Computed values

| crystal | theory | energy from the start [eV] |
|---|---|---|
| HfO2: polar orthorhombic HfO2 with 2 H added, in charge state +2, structure 80802c | PBEsol | -0.34 |
| MoTe2: monolayer MoTe2 with 1 N, 1 O and 1 H added, and 1 Mo removed, structure 766a24 | DFT (r2SCAN) | -3.11 |